{"formula": "potassium cuprate(III)", "sg": "Cmcm, no. 63", "xc": "r2SCAN+rVV10", "D_calc [g/cm³]": 3.33, "energy relative to the most stable decomposition products [meV/atom]": -66, "energy of cohesion [eV per atom]": 3.87}
{"formula": "InF3", "sg": "R-3c", "xc": "r2SCAN+U+rVV10", "D_calc [g/cm³]": 5.11, "expt.": "density 4.39 g/cm³ (hexagonal, 298 K)"}
{"formula": "lanthanum manganite", "sg": "P21/c, no. 14", "xc": "r2SCAN+U fit to orders, Monte Carlo", "T_C (energy-mapping method) [K]": 565, "expt.": "LaMnO3 (rhombohedral, R-3c): Curie temperature 140 K"}
{"formula": "antimony trifluoride", "sg": "Pnma, no. 62", "xc": "r2SCAN+D4", "formation energy from the elements [eV per atom]": -2.49, "expt.": "SbF3 (orthorhombic, Ama2): formation enthalpy -915.5 kJ/mol, or -2.372 eV/atom (298 K)"}
{"formula": "BaRh2Zn", "sg": "R-3m, no. 166", "case": "compare: structure", "xc": "RPBE against the same structure", "DFT-RPBE total energy minus that of the lower structure reported for this attempt [meV/atom]": 57}
{"formula": "KBi2O3I", "sg": "R3m", "xc": "r2SCAN+rVV10", "magnetic moment per atom [Bohr magnetons per atom]": 0.00}
{"formula": "Tm5Al2Si", "sg": "Fmmm, no. 69", "xc": "the free ion's multiplets", "free-ion μ_eff of the f ion at 300 K [Bohr magnetons]": 7.6}
{"formula": "Rb2PtTe2", "sg": "Immm, no. 71", "xc": "r2SCAN meta-GGA", "D_calc [g/cm³]": 5.83, "energy relative to the most stable decomposition products [meV/atom]": -50, "energy of cohesion [eV per atom]": 3.31}
{"formula": "SrLaScO4", "sg": "Aem2", "case": "no spin", "xc": "DFT (PBE)", "atomic volume [A^3/atom]": 15.0}
{"formula": "Tl2Cd3PoTe3", "sg": "P21/m, no. 11", "xc": "r2SCAN+rVV10", "calculated energy band gap [eV]": 0.67}
{"formula": "Sr2CuUO6", "sg": "P2/m, no. 10", "xc": "r2SCAN+U", "calculated E_g (direct) [eV]": 0.99}
{"formula": "vanadium oxydifluoride", "sg": "Cc, no. 9", "xc": "r2SCAN meta-GGA", "maximum altermagnetic spin splitting [eV]": 0.02, "avg. altermagnetic splitting ΔE_avg [eV]": 0.006, "energy of the lowest non-altermagnetic order relative to the lowest altermagnetic order [meV per magnetic atom]": 0.0}
{"formula": "Re3OsN", "sg": "P63mc, no. 186", "xc": "r2SCAN meta-GGA", "atomic volume [A^3/atom]": 12.6}
{"formula": "CsPaS3", "sg": "Pm-3m, no. 221", "xc": "Slack's formula on r2SCAN+rVV10's elastic constants", "κ_lat at 300 K from Slack's equation [W/(m·K)]": 8.2}
{"formula": "LiNiCr(BO3)2", "sg": "R3, no. 146", "xc": "r2SCAN+U", "magnetic moment per atom [Bohr magnetons per atom]": 0.09}
{"formula": "TlPb2TaSe5", "sg": "I4/mcm, no. 140", "xc": "r2SCAN meta-GGA", "D_calc [g/cm³]": 7.66, "energy relative to the most stable decomposition products [meV/atom]": 152, "energy of cohesion [eV per atom]": 3.73}
{"formula": "MoTcN10Cl4", "sg": "Cm", "xc": "r2SCAN+rVV10", "atomic volume [A^3/atom]": 17.8}
{"formula": "Li3BN2", "sg": "P42/mnm", "xc": "r2SCAN, on the structure from r2SCAN", "high-frequency dielectric constant calculated with r2SCAN": 3.64}
{"formula": "K4NaAl5Te10", "sg": "I4/m, no. 87", "xc": "HSEsol", "calculated SOC-corrected band gap [eV]": 2.20, "D_calc [g/cm³]": 4.32, "energy relative to the most stable decomposition products [meV/atom]": 2}
{"formula": "NiMnTe", "sg": "F-43m, no. 216", "xc": "r2SCAN meta-GGA", "atomic volume [A^3/atom]": 17.9}
{"formula": "LuBiF6", "sg": "P312, no. 149", "xc": "HSE06 hybrid DFT", "atomic volume [A^3/atom]": 25.5}
{"formula": "CsNa2AuS2", "sg": "I4mm", "xc": "HSE06 hybrid DFT", "atomic volume [A^3/atom]": 30.2}
{"formula": "nickel(III) hydroxide", "sg": "R3, no. 146", "xc": "r2SCAN+U+rVV10", "magnetic moment per atom [Bohr magnetons per atom]": 0.14}
{"formula": "Sr5SnBr6", "sg": "C2/m, no. 12", "xc": "r2SCAN+rVV10", "magnetic moment per atom [Bohr magnetons per atom]": 0.00}